First-principles data

r²SCAN predicts that a Ga atom (neighbours O at 1.85, 1.89, 1.91 and 1.93 Å; nearest metal Ga at 3.05 Å; 3.97 Å from the defect) at an O vacancy (charge +2; the missing O was bonded to 3 Ga; nearest metals Ga at 1.9 Å, Ga at 2.8 Å, Ga at 2.9 Å, Ga at 3.1 Å and Ga at 3.6 Å) in non-crystalline Ga-Zn oxide of metal composition Ga:Zn = 5:1 (remark: such values missed their lab check; a learned potential made the glass; includes a lasting rearrangement of the glass) has a ⁷¹Ga quadrupole coupling constant (C_Q) of -10.1 MHz and a quadrupolar asymmetry parameter ηQ of 0.78. HSE06 on r²SCAN geometries gives a Ga atom (neighbours O at 1.82, 1.85 and 1.89 Å; H at 1.55 Å; nearest metal Zn at 2.97 Å; 1.55 Å from the defect) at an O vacancy holding two H (charge 0; as two H on metals; the missing O was bonded to 2 Ga and 1 Zn; nearest metals Zn at 1.7 Å, Ga at 2.3 Å, Ga at 2.3 Å, Zn at 3.4 Å and Ga at 3.4 Å) in non-crystalline Ga-Zn oxide of metal composition Ga:Zn = 1:2 (remark: such values missed their lab check; a learned potential made the glass) a ⁷¹Ga quadrupole coupling constant (C_Q) of -18.6 MHz and a quadrupolar asymmetry parameter ηQ of 0.68. r²SCAN+rVV10 predicts that the reaction O-Ti(OiPr)3* + H2O → O-Ti(OH)(OiPr)2* + iPrOH (co-reactant's ligand exchange; following O-H* + Ti(OiPr)4 → O-Ti(OiPr)3* + iPrOH; the grafted Ti is bonded to two O and one OH of the surface) on amorphous Ta2O5 with 4.7 OH per nm² (1.27 nm² cell) (remark: not checked against measurements; one patch of a glass that a learned potential made) has an E_ads before reaction (negative = bound) of -0.74 eV, a reaction energy ΔE, separated reactants → separated products of 1.05 eV, a ΔE_rxn from the separated reactants to the separated products, at the most favourable site found of 0.12 eV, a reaction energy excluding product desorption (separated reactants to adsorbed products) of 0.15 eV and an energy required to desorb the gaseous product of 0.91 eV. GGA-PBEsol predicts that AlN in the flat-layer P6_3/mmc-type hexagonal structure (planarity imposed), cation sites 6.25% occupied by Si and 2.08% vacant for charge neutrality (on a wurtzite-phase (0001) template at -2% epitaxial strain, single quasirandom Al44Si3N48 supercell) (remark: not checked against measurements) has a lattice parameter a of 3.042 Å and a c-axis length of 4.561 Å. LAK on r²SCAN geometries gives an In atom (with a share of the trapped electrons; neighbours O at 2.08, 2.23, 2.29 and 2.34 Å; nearest metal In at 2.87 Å; 2.04 Å from the defect) at an O vacancy holding one H (charge -1; as H on metal; the missing O was bonded to 4 In; nearest metals In at 2.0 Å, In at 2.1 Å, In at 2.3 Å, In at 2.4 Å and In at 3.8 Å) in amorphous In-Ga oxide (In:Ga = 1:1) (remark: such values missed their lab check, which had only other elements; a learned potential made the glass; it may ionize in a larger cell; metals trap two of the electrons, and in HSE06 such forms are almost never as stable as charge +1) an indium-115 quadrupolar coupling C_Q of -390 MHz and a quadrupolar asymmetry parameter ηQ of 0.73. r²SCAN+rVV10 gives ClF3/h-BN (freestanding monolayer) (non-dissociative adsorption, θ = 0.74 nm⁻²) a shortest adsorbate-surface Cl(ads)···N(surf) contact (non-bonded) of 2.69 Å and a largest-magnitude change in Cl-F bond length on adsorption (signed) of 0.030 Å. r²SCAN predicts that V_In–2H complex near the interface of a-HfO2 on a-In2O3 (3.0 Å into the a-In2O3 from interface 1) (remark: one site in one model; includes a wider rearrangement of the stack; not checked against measurements) has an Eb relative to 2 free H atoms (positive if bound), at fixed charge q = +3 of 9.28 eV, an Eb relative to 2 free H atoms (positive if bound), at fixed charge q = +1 of 9.33 eV, an Eb relative to 2 free H atoms (positive if bound), at fixed charge q = 0 of 8.42 eV, an Eb relative to 2 free H atoms (positive if bound), at fixed charge q = -1 of 8.52 eV, a total binding energy with respect to 2 isolated H atoms (positive = stable), Fermi level at the a-In2O3 valence band edge of 9.36 eV and a passivation energy gain relative to 2 free H atoms (positive = bound), for a midgap Fermi level in a-In2O3 of 9.33 eV. RPBE//rev-vdW-DF2 gives the reaction CH3F* → CH3* + F* on Al-terminated Ni2Al3(10-11) (remark: a structure isn't fully relaxed) a barrier height from the adsorbed reactant to the transition state of 0.31 eV and an apparent activation energy relative to the gas-phase reactant of 0.30 eV.